{"formula": "orthorhombic ReTi₂V₉", "sg": "No. 65", "case": "+1% isotropic strain within the (010) plane", "xc": "DFT-HSE06", "calculated band gap [eV]": 0.00}
{"formula": "hexagonal MgCN₂ (magnesium cyanamide)", "sg": "No. 194", "case": "+0.75% [11̄00]/[112̄0] shear strain", "xc": "B1WC", "calculated band gap [eV]": 4.87}
{"formula": "tetragonal NiRu₂W", "sg": "No. 123", "xc": "HSE03", "calculated band gap [eV]": 0.00}
{"formula": "trigonal Cu₂YMgSi₂", "sg": "No. 164", "xc": "DFT-HSE06", "calculated band gap [eV]": 0.00}
{"formula": "Mg6SeSTe4", "sg": "C2/m", "xc": "DFT-HSE06", "calculated band gap [eV]": 1.13}
{"formula": "ZrTiPd", "sg": "P4/nmm", "case": "-1.6% biaxial strain in the (001) plane", "xc": "DFT-HSE06", "calculated band gap [eV]": 0.00}
{"formula": "trigonal IrLiRb₂Br₆", "sg": "No. 164", "xc": "DD-PBE0", "calculated band gap [eV]": 4.30}
{"formula": "tetragonal Al₃MoSc₄", "sg": "No. 139", "xc": "DFT-r2SCAN", "calculated band gap [eV]": 0.00}